Calculated properties

At the r2SCAN level, a (10-17)-oriented Rb2Na2Sn2Sb2BrCl surface [R3m] (remark: may be polar) shows a specific surface energy of 0.3 J/m^2.

According to r2SCAN, a (01-12)-oriented Ni11GaGe6O24 surface [P-3m1] has a specific surface energy of 1.1 J/m^2.

At the r2SCAN+rVV10 level, a (11-1)-oriented LaInBiSb surface [C2/m] (remark: perhaps lowered by a distortion) shows a specific surface energy of 0.7 J/m^2.

At the r2SCAN level, a (101)-oriented Pb3MoO6 surface [Pnma] shows a specific surface energy of 0.3 J/m^2.

At the PBEsol level, a (10-2)-oriented phosphorus(V) oxide surface [C2/c] shows a specific surface energy of 0.7 J/m^2.

At the r2SCAN+U+rVV10 level, a (001)-oriented K5MnZrNbO5F6 surface [P4] (different surface termination) shows a specific surface energy of 0.3 J/m^2.

According to PBEsol, the (411) surface of Ba4Sn3SbO12 [Im-3m] has a specific surface energy of 1.0 J/m^2.

At the r2SCAN level, a (010)-oriented LuHf3C4 surface [Cmmm] shows a specific surface energy of 1.8 J/m^2.

At the r2SCAN+rVV10 level, a (0001)-oriented Ba2PtIn2As3 surface [P-6m2] shows a specific surface energy of 0.9 J/m^2.

At the r2SCAN+rVV10 level, a (100)-oriented cubic perovskite cesium cadmium tribromide surface [Pm-3m] shows a specific surface energy of 0.3 J/m^2.

According to r2SCAN+rVV10, a (10-1)-oriented LiAlGe6 surface [P-1] has a specific surface energy of 1.1 J/m^2.

According to r2SCAN, the (20-23) surface of NiAs-type MgS [P63/mmc] has a specific surface energy of 0.8 J/m^2.

According to r2SCAN, a (01-12)-oriented α-copper(I) gallium oxide surface has a specific surface energy of 0.9 J/m^2.

At the r2SCAN level, a (10-10)-oriented MgZn2-type YTc2 surface shows a specific surface energy of 1.8 J/m^2.

According to r2SCAN+rVV10, a (010)-oriented V7SbO20 surface [P1] has a specific surface energy of 0.9 J/m^2.

At the r2SCAN level, a (011)-oriented Sc7Ti4N12 surface [P1] shows a specific surface energy of 1.5 J/m^2.

At the r2SCAN level, a (100)-oriented NaSrTaWO6 surface [P4mm] shows a specific surface energy of 1.3 J/m^2.

According to r2SCAN, the (11-20) surface of KMgAsO4 [P63] has a specific surface energy of 0.8 J/m^2.

According to r2SCAN, a (013)-oriented sodium zinc antimonide surface [Pnma] has a specific surface energy of 0.4 J/m^2.

At the r2SCAN level, a (010)-oriented Y5In2O2 surface [Imma] shows a specific surface energy of 0.9 J/m^2.

According to r2SCAN+rVV10, the (11-20) surface of TlMo3Te3 [P63/m] has a specific surface energy of 0.3 J/m^2.

At the r2SCAN+rVV10 level, a (121)-oriented (NO)F·4HF surface [Cc] shows a specific surface energy of 0.2 J/m^2.

According to r2SCAN, a (103)-oriented WRe surface [P4/nmm] has a specific surface energy of 3.5 J/m^2.

At the r2SCAN level, a (012)-oriented BaAgP3 surface [P212121] shows a specific surface energy of 0.5 J/m^2.

At the r2SCAN level, a (131)-oriented NaAu2Tl surface [Cmcm] (remark: perhaps lowered by a distortion) shows a specific surface energy of 0.3 J/m^2.

According to r2SCAN+rVV10, a (110)-oriented YIn11N12 surface [Cm] has a specific surface energy of 1.7 J/m^2.

At the r2SCAN+rVV10 level, a (041)-oriented KSr2Bi surface [Cmcm] (remark: perhaps lowered by a distortion) shows a specific surface energy of 0.4 J/m^2.

At the r2SCAN level, the (110) surface of Tl2AgAuGe2Te6 [C2/c] (remark: may be polar) shows a specific surface energy of 0.2 J/m^2.

At the r2SCAN level, a (112)-oriented Pd5TlAs surface [P4/mmm] shows a specific surface energy of 1.2 J/m^2.

According to r2SCAN, a (100)-oriented Pb4Sn2Ta2O13 surface [C2221] has a specific surface energy of 0.9 J/m^2.

At the r2SCAN level, the (001) surface of TiSn5O12 [P-421m] shows a specific surface energy of 1.7 J/m^2.

At the r2SCAN level, a (210)-oriented Ti2GeO6 surface [Pbcn] shows a specific surface energy of 1.1 J/m^2.